DFT results

1. hexagonal Pd2As: SCAN density of electronic states g(E) within roughly 0.4 eV on either side of the Fermi level 0.496 states/eV per atom
2. TaWMo (I4mm, no. 107), Nb-for-W substitution (Nb_{W}), 20% Nb: PBEsol density of electronic states g(E) within roughly 0.4 eV on either side of the Fermi level 0.483 states/eV per atom
3. Ti2ZrSe4Te2 (C2/m): r2SCAN+D3(BJ) density of electronic states g(E) within roughly 0.4 eV on either side of the Fermi level 0.274 states/eV per atom
4. Ti4AlC2Sb (P-6m2, no. 187), Ga-for-Al substitution (Ga_{Al}), 1 in 4: PBE density of electronic states g(E) within roughly 0.4 eV on either side of the Fermi level 0.497 states/eV per atom
5. ordered Hf0.8Ti0.2C (C2/m, no. 12), Sc-for-Hf substitution (Sc_{Hf}) (site 2 of 2), 1 in 12: r²SCAN density of electronic states g(E) within roughly 0.4 eV on either side of the Fermi level 0.155 states/eV per atom
6. CsCl-type SrCd, Zr-for-Sr substitution (Zr_{Sr}), 12.5% Zr: r²SCAN density of electronic states g(E) within roughly 0.4 eV on either side of the Fermi level 0.649 states/eV per atom
7. Ta3Fe (Fm-3m), V substituting for Ta (next to 4 Fe and 4 Ta), 1 in 24: PBEsol density of electronic states g(E) within roughly 0.4 eV on either side of the Fermi level 0.805 states/eV per atom
8. IrCuAl4 (R-3m, no. 166), Pt-for-Ir substitution (Pt_{Ir}), 1 in 4: PBEsol density of electronic states g(E) within roughly 0.4 eV on either side of the Fermi level 0.371 states/eV per atom
9. PbHCl (P63/mmc): PBEsol density of electronic states g(E) within roughly 0.4 eV on either side of the Fermi level 0.096 states/eV per atom
10. hcp Al (P6_3/mmc, no. 194), neutral H at an interstitial site (H_{i}), 36-atom cell: r²SCAN density of electronic states g(E) within roughly 0.4 eV on either side of the Fermi level 0.375 states/eV per atom
11. Pd3Li (Pm-3m, no. 221): revPBE density of electronic states g(E) within roughly 0.4 eV on either side of the Fermi level 0.849 states/eV per atom
12. NbMoSe4, sheet: PBEsol (remark: doubtful) density of electronic states g(E) within roughly 0.4 eV on either side of the Fermi level 0.546 states/eV per atom
13. SrGa2 (P6/mmm, no. 191): PBE density of electronic states g(E) within roughly 0.4 eV on either side of the Fermi level 0.426 states/eV per atom
14. Ti2ZrSSe5 (P3m1, no. 156), neutral Se self-interstitial (Se_{i}), 36-atom cell: r2SCAN+rVV10 (remark: doubtful) density of electronic states g(E) within roughly 0.4 eV on either side of the Fermi level 0.303 states/eV per atom
15. CoNi3Si8 (Cmmm), Au substituting for Ni (site 1 of 2), 1 in 6: r²SCAN density of electronic states g(E) within roughly 0.4 eV on either side of the Fermi level 0.231 states/eV per atom
16. Ag3Cu3Sn2 (Pmm2, no. 25), In-for-Sn substitution (In_{Sn}) (site 1 of 2), 25% In: PBE density of electronic states g(E) within roughly 0.4 eV on either side of the Fermi level 0.276 states/eV per atom
17. RuCoIrNiSi8 (P2/m): r²SCAN density of electronic states g(E) within roughly 0.4 eV on either side of the Fermi level 0.309 states/eV per atom
18. CuAlSiSe4 (C2, no. 5): AM05 (remark: doubtful) density of electronic states g(E) within roughly 0.4 eV on either side of the Fermi level 0.289 states/eV per atom
19. AgAl3 (P4/mmm, no. 123), Si-for-Al substitution (Si_{Al}) (next to 4 Ag and 8 Al), under -1% of biaxial strain in the (001) plane, 16.7% Si: RPBE+D3 density of electronic states g(E) within roughly 0.4 eV on either side of the Fermi level 0.355 states/eV per atom
20. Li4MgHg2Ge (R3m, no. 160): PBE density of electronic states g(E) within roughly 0.4 eV on either side of the Fermi level 0.246 states/eV per atom
21. PdAsBr (P2_12_12_1, no. 19): LAK density of electronic states g(E) within roughly 0.4 eV on either side of the Fermi level 0.365 states/eV per atom
22. HfTaNb2C4 (Cmmm, no. 65), O-for-C substitution (O_{C}) (next to 2 Hf, 2 Nb and 2 Ta), 6.25% O: LDA density of electronic states g(E) within roughly 0.4 eV on either side of the Fermi level 0.295 states/eV per atom
23. TaMoS4 (P-6m2, no. 187): r²SCAN density of electronic states g(E) within roughly 0.4 eV on either side of the Fermi level 0.316 states/eV per atom
24. WMoGeSi3 (P4mm, no. 99): LDA density of electronic states g(E) within roughly 0.4 eV on either side of the Fermi level 0.159 states/eV per atom
25. Nb3WSi8 (Immm, no. 71): r²SCAN density of electronic states g(E) within roughly 0.4 eV on either side of the Fermi level 0.259 states/eV per atom
26. Sc2BC2 (I4/mmm): PBEsol density of electronic states g(E) within roughly 0.4 eV on either side of the Fermi level 0.358 states/eV per atom
27. Ba2TaZrO6 (P4/mmm, no. 123), neutral vacant O site (Va_{O}) (next to 2 Zr), 30-atom cell: optB88-vdW density of electronic states g(E) within roughly 0.4 eV on either side of the Fermi level 0.246 states/eV per atom
28. HfZr2N3 (P-3m1, no. 164): r²SCAN density of electronic states g(E) within roughly 0.4 eV on either side of the Fermi level 0.254 states/eV per atom
29. YTh3 (Pm-3m, no. 221): r2SCAN+rVV10+SOC density of electronic states g(E) within roughly 0.4 eV on either side of the Fermi level 1.438 states/eV per atom
30. MoNiP (P-62m, no. 189), neutral vacant Mo site (Va_{Mo}), 27-atom cell: PBEsol density of electronic states g(E) within roughly 0.4 eV on either side of the Fermi level 0.602 states/eV per atom
31. Ti3NbAl2C2 (P3m1, no. 156), S-for-C substitution (S_{C}) (next to 3 Nb and 3 Ti), 1 in 8: AM05 density of electronic states g(E) within roughly 0.4 eV on either side of the Fermi level 0.407 states/eV per atom
32. HfTaTe4 (P-3m1, no. 164), neutral vacant Ta site (Va_{Ta}), 24-atom cell: PBE density of electronic states g(E) within roughly 0.4 eV on either side of the Fermi level 0.452 states/eV per atom